Computed values

At the LDA level, wadsleyite (magnesium orthosilicate) shows a theoretical band gap of 4.79 eV. When Mg2SiO4 (forsterite, Pnma) is measured, the band gap is 7.8 eV.